DFT results

A Zn atom (bonded to 4 O; 3.67 Å from the defect) at an O vacancy holding one H (charge -1; as H on metal; the missing O was bonded to 1 In, 1 Ga and 1 Zn; nearest metals Zn at 1.5 Å, Ga at 2.0 Å, In at 2.8 Å, In at 3.2 Å and Ga at 3.3 Å) in a-InGaZnO₄ model prepared by cooling at 270 K/ps was studied in r2SCAN (remark: not checked against measurements; a learned potential made the glass; it may ionize in a larger cell; metals trap two of the electrons, and in HSE06 such forms are almost never as stable as charge +1; without the cell's charged background, about 0.2 eV higher per unit of positive charge; with the core hole its sign may differ), where its initial-state Zn 1s core-level binding energy shift relative to the Zn average in the defect-free film equals 0.13 eV and its defect-induced initial-state shift in the Zn 1s binding energy of the same atom equals 0.15 eV.
Within r2SCAN, a Zn atom (bonded to 4 O; 3.92 Å from the defect) at interstitial H (charge -1; as H on metal; nearest metals In at 1.8 Å, In at 2.0 Å, Zn at 3.0 Å, Zn at 3.0 Å and Zn at 3.2 Å) in amorphous InGaZnO_x (In/Ga/Zn molar ratio 1/1/4) (remark: not checked against measurements; a learned potential made the glass; usually not the lowest form at this charge; includes a lasting rearrangement of the glass; without the cell's charged background, about 0.2 eV higher per unit of positive charge; with the core hole its sign may differ) is found to have an initial-state Zn 1s core-level binding energy shift relative to the Zn average in the defect-free film of 0.03 eV and a defect-induced initial-state shift in the Zn 1s binding energy of the same atom of -0.33 eV.
Within r2SCAN, a Zn atom (bonded to 4 O; 3.16 Å from the defect) at an O vacancy holding one H (charge +1; as H on metal; the missing O was bonded to 1 In and 3 Zn; nearest metals Zn at 1.9 Å, In at 2.1 Å, Zn at 2.3 Å, Zn at 2.8 Å and Zn at 3.2 Å) in amorphous In-Zn oxide (In:Zn = 1:3) (remark: not checked against measurements; a learned potential made the glass; without the cell's charged background, about 0.2 eV higher per unit of positive charge; with the core hole its sign may differ) is found to have an initial-state Zn 1s core-level binding energy shift relative to the Zn average in the defect-free film of 0.32 eV and a defect-induced initial-state shift in the Zn 1s binding energy of the same atom of 0.01 eV.
A Zn atom (bonded to 3 O; 3.89 Å from the defect) at an O vacancy (charge +2; the missing O was bonded to 4 Zn; nearest metals Zn at 1.9 Å, Zn at 2.4 Å, Zn at 2.7 Å, Zn at 2.8 Å and Ga at 3.1 Å) in amorphous ternary oxide containing gallium and zinc in a mole ratio of 1 to 5 was studied in r2SCAN (remark: not checked against measurements; a learned potential made the glass; includes a lasting rearrangement of the glass; without the cell's charged background, about 0.2 eV higher per unit of positive charge; with the core hole its sign may differ), where its initial-state Zn 1s core-level binding energy shift relative to the Zn average in the defect-free film equals 0.75 eV and its defect-induced initial-state shift in the Zn 1s binding energy of the same atom equals 0.36 eV.